DFT results

At the LC-ωPBE-D3(BJ)/SMD//B3LYP-D4 level, the breaking of the Mo-O bond in a cluster model of MoO₃, MoO₂(OH)-OMoO₂OH, on reaction with H₃PO₄ in the aqueous phase (no further explicit waters, etchant at 1 mol/L, a path on which the metal first binds the new group) (remark: this method missed its lab check; includes the metal's uptake of water; the metal may hold too few waters; forms with a further bridge, which can be much lower, were left out) shows a free energy of the product complex with respect to the isolated reactants at 25 °C of 7.4 kJ mol⁻¹.
According to r2SCAN+rVV10, the (010) surface of α-MoO₃ with 0.8 HCl per nm² adsorbed on the clean surface (1.29 nm² cell) (remark: from a provisional projection; the slab may be too thin) has an ICOHP(H-Cl), mean for added H bonded to 1 Cl of -7.90 eV and an average H–Cl ICOBI of added H atoms coordinated to 1 Cl of 0.90.
According to r2SCAN-D4//ωB97X-D3(BJ), the gas-phase ligand exchange ScBr3 + In(CH3)3 → Sc(CH3)Br2 + In(CH3)2Br (remark: not checked against measurements) has a ΔH_r(T = 298 K) of 37.7 kJ mol⁻¹.
At the PBEsol level, perovskite BaTiO3 with 2 Nd for Ba and 2 Al for Ti in 8 formula units (one quasi-random cell, stress-free, space group Cm, pseudocubic axes a ≤ b ≤ c) (remark: not checked against measurements) shows an a of 3.916 Å, a length of lattice vector b of 3.931 Å, a c of 3.931 Å, a formula-unit volume of 60.52 Å3, a mean angle subtended at a shared anion by adjacent octahedral cations of 174.8 deg and a maximum lattice angle deviation from 90° of 0.1 deg.
According to r2SCAN+rVV10, Re on Al's site in Al2SbAs (space group P-4m2) (an ordered alloy) has a d_min(Re–As), q = +2 of 2.44 Å, a Re off-site displacement, q = +2 of 0.10 Å, a d_min(Re–As), q = 0 of 2.44 Å and a Re off-site displacement, q = 0 of 0.05 Å.
At the rev-vdW-DF2 level, the reaction Ni(CH2CHCH2)Cp(g) + 77/10 O2(g) → Ni(s) + 37/5 CO2(g) + 3/5 CO(g) + 5 H2(g) (remark: this method missed its lab check, putting depositions too far uphill) shows an electronic contribution to the reaction energy of -30.83 eV, a Gibbs free energy of reaction at 200 °C and 1 bar partial pressure of each gas of -33.68 eV, a Gibbs free energy of reaction at 300 °C and 1 bar partial pressure of each gas of -34.14 eV and a Gibbs free energy of reaction at 400 °C and 1 bar partial pressure of each gas of -34.61 eV.
According to HSE06, interstitial H near the HfSiO₄/Si(001) interface (4.1 Å into the amorphous HfSiO4 from interface 2, the lower (001) face of Si against HfSiO4, bonded to 1 O at charge +1, bonded to 1 Hf + 1 Si at charge -1) (remark: one site in one model; shallow levels aren't counted; includes a wider rearrangement of the stack) has a stable defect charge state q from VBM to CBM of Si of 1 e.
According to r2SCAN on r2SCAN+rVV10 geometries, the reaction Si-O + CH3OH → Si-OCH3 + H-O of one molecule with one Si-O bond in porous organosilicate glass (SiCOH) with a CH3:Si ratio of 2:3 (Si₂₇C₁₈O₄₅H₅₄ model) (at one 1.62 Å bond picked as typical, with the attacked Si bonded to 3 O and 1 C, and the leaving O to 2 Si at an angle of 139° to the bond) (remark: the same calculation in r2SCAN+rVV10 missed its lab check on reaction energies; the glass is a bond-switching model) has a Δ_rE relative to the infinitely separated molecule and glass, negative if exoergic of 0.28 eV.
According to r2SCAN+rVV10, a wurtzite-phase Al₀.₆₇Sc₀.₃₃N (0001) layer between two grounded Ti-terminated TiN (111) contacts (8 cation planes thick, ordered alloy with zigzag chains of the rarer cation, rock-salt TiN strained to fit the film, abrupt single-domain model, with Ta in place of the metal of the electrode's first plane at its top interface, polarized away from the top interface) (remark: not checked against measurements) has a mean out-of-plane polar shift between the cation and anion sublattices in the bulk of 0.50 Å.
At the HSE06 on r2SCAN+rVV10 geometries level, a bilayer of GaSe-type GaInSe2 (Se-Ga-In-Se from the bottom) on SnSe2 in AbC BccB stacking (sites lettered from the bottom, anions in capitals, strained to a common lattice) (remark: not checked against measurements) shows an E_VBM relative to the top-surface vacuum level, at k = Γ + 0.25(K − Γ) of -6.482 eV, a layer 1 character of the valence-band maximum (bottom layer = 1) of 14 %, a layer 2 character of the valence-band maximum (bottom layer = 1) of 86 %, a M-valley conduction band edge E_c relative to the vacuum level on the upper side of -5.362 eV, a fraction of the CBM state localized on layer 1 from the bottom of 97 % and a fraction of the CBM state localized on layer 2 from the bottom of 3 %.
At the r2SCAN level, an O atom (bonded to 2 In and 2 Ga; 3.68 Å from the defect) at an O vacancy holding two H (charge +2; as one H on metal and a hydroxyl; the missing O was bonded to 1 In and 2 Ga; nearest metals Ga at 1.9 Å, In at 2.2 Å, Ga at 2.5 Å, Ga at 2.8 Å and Ga at 3.6 Å) in amorphous indium gallium oxide with an atomic In:Ga ratio of 1:2 (remark: not checked against measurements; a learned potential made the glass; without the cell's charged background, about 0.2 eV higher per unit of positive charge; with the core hole its sign may differ) shows an initial-state O 1s core-level binding energy shift relative to the O average in the defect-free film of 0.33 eV and an initial-state O 1s core-level shift (CLS) from the same atom's binding energy in the pristine structure of 0.37 eV.
At the HSE06 (relaxed in HSE06) level, interstitial O in non-crystalline Ga-Zn oxide of metal ratio Ga:Zn = 2:1 (at a site where it rests at charge 0 as a peroxide ion, with O bonded to Ga at 1.95 Å, Zn at 2.03 Å, Ga at 2.03 Å, and O bonded to Ga at 1.99 Å, Zn at 2.22 Å) (remark: a learned potential made the glass; not checked against measurements, and a related check on crystals missed; the RPA puts such levels lower in energy; one site in one model; includes a lasting rearrangement of the glass) shows a (0/2-) charge transition level below the CBM of 1.80 eV.
At the LAK on r2SCAN geometries level, an In atom (bonded to 6 O; 2.59 Å from the defect) at interstitial H (charge +1; as a hydroxyl; nearest metals In at 2.6 Å, In at 2.6 Å, In at 2.9 Å, In at 3.4 Å and In at 3.5 Å) in amorphous indium zinc oxide with an atomic In:Zn ratio of 2:1 (remark: such values missed their lab check, which had only other elements; a learned potential made the glass) shows a QCC C_Q for In-115 of -213 MHz.
According to HSE06, substitutional vanadium on the Y site in cubic yttria (on the Y site with 6 O neighbours at a mean 2.28 Å, net spin 2 μB at charge 0 and 3 μB at charge -1) (remark: the host also self-traps holes; such values missed their lab check) has a 0 K emission peak width (FWHM) for capture of a VBM hole by the -1 charge state of 0.62 eV.
At the ωB97M-V//ωB97X-D3(BJ) level, the gas-phase ion-pair formation e⁻ + SiBr(NMe2)3 → SiBr(NMe2)2⁻ + NMe2⁺ (rearranged) + e⁻ (remark: not checked against measurements) shows a thermodynamic threshold energy at 0 K of 8.10 eV.
According to r2SCAN+rVV10//rev-vdW-DF2, Ni(CO)4 adsorbed on Al/Ni-terminated NiAl(110) precovered with 6.4 CO per nm² (0.94 nm² cell) (remark: the same calculation in rev-vdW-DF2 missed its lab check on clean surfaces; an adsorbed state may be short-lived; it binds differently on the clean surface) has a weakening of adsorption relative to the clean surface (positive if weaker) of 1.71 eV.
According to RPBE on r2SCAN+rVV10 geometries, the Mo(110)/wz-Al₀.₆₇Sc₀.₃₃N(0001)/Mo(110) heterostructure under short-circuit conditions (8 cation planes thick, ordered alloy with zigzag chains of the rarer cation, bcc Mo strained to fit the film, abrupt single-domain model, with Pt in place of the metal of the electrode's first plane at its top interface, polarized away from the top interface) (remark: not checked against measurements; an electrode reconstructed) has a change in the top-interface n-type Schottky barrier height relative to the unmodified interface of 0.74 eV.
According to HSE06 on r2SCAN geometries, a Zn atom (neighbours O at 1.91, 1.97, 1.98 and 2.04 Å; nearest metal Zn at 2.77 Å; 3.56 Å from the defect) at interstitial H (charge +1; as a hydroxyl; nearest metals Ga at 2.5 Å, Zn at 2.6 Å, Zn at 2.7 Å, Ga at 2.8 Å and Zn at 3.0 Å) in amorphous gallium zinc oxide with an atomic Ga:Zn ratio of 1:2 (remark: such values missed their lab check; a learned potential made the glass; includes a lasting rearrangement of the glass; the sign means little, as η is near 1) has a ⁶⁷Zn quadrupole coupling constant (C_Q) of -17.1 MHz and an asymmetry parameter of the nuclear quadrupole interaction of 0.92.
According to RPBE, Zr substituting for Co at the basal ⟨a⟩ edge dislocation in cobalt (space group P6₃/mmc, #194) (Burgers vector 1/3⟨11-20⟩, line along ⟨1-100⟩, glide plane (0001), one defect per 8.7 Å of line) (remark: the same calculation in r2SCAN missed its lab check in other metals) has a dislocation binding energy E_b (E_b > 0 means attraction) of 0.83 eV.
According to DD-PBE0, interstitial Cl in non-crystalline In-Ga oxide of metal ratio In:Ga = 1:1 (at a site where it rests at charge -1 as a chloride ion, with Cl bonded to In at 2.46 Å, In at 2.66 Å, Fermi level at the conduction band minimum, against ½Cl2) (remark: a learned potential made the glass; not checked against measurements; one site in one model) has a formation energy at charge -1 of -0.42 eV.
According to r2SCAN on HSE06 geometries, the O_N–N_O pair in disilicon dinitride oxide (space group Cmc2₁, #36) (charge +1, spin 1/2, about C1 symmetry, nucleus: N with 3 Si at 1.69 to 1.74 Å, 2.78 Å from the atom with the most spin) (remark: in a test radical the isotropic part was over 25% off the all-electron value) has an a_iso(¹⁴N) of 1.89 MHz and a dipolar hyperfine coupling T of ¹⁴N (A∥ = A_iso + 2T) of 2.35 MHz.
According to ωB97M-V/C-PCM//B3LYP-D4, the hydrolysis of the Si–C bond of Si(OH)₃-CH₃ (a low-k organosilicate cluster model) in aqueous solution (no further explicit waters, etchant at 1 mol/L, direct path with no adduct) (remark: this method missed its lab check) has an activation free energy at 25 °C (largest rise from the reactants or any earlier minimum) of 211.0 kJ mol⁻¹ and a log10 of the pseudo-first-order Eyring rate constant per bond in s⁻¹ at 25 °C in pure water of -24.2.
According to HSE06, the C_O-H complex near the amorphous Al₂O₃/bixbyite In₂O₃(001) interface (0.4 Å into the amorphous Al2O3 from interface 1) (remark: one site in one model; the passivant doesn't stay bonded at the defect) has a net magnetic moment (spin only) in charge state +5 of 0.00 Bohr magnetons.
At the r2SCAN level, a Ga atom (bonded to 4 O at 1.78 to 1.87 Å) in amorphous In-Ga oxide (In:Ga = 1:5) (defect-free, quenched sample 3) (remark: such values missed their lab check; a learned potential made the glass; the sign means little, as η is near 1) shows a ⁷¹Ga quadrupole coupling constant (C_Q) of -19.3 MHz and an asymmetry parameter of the nuclear quadrupole interaction of 0.96.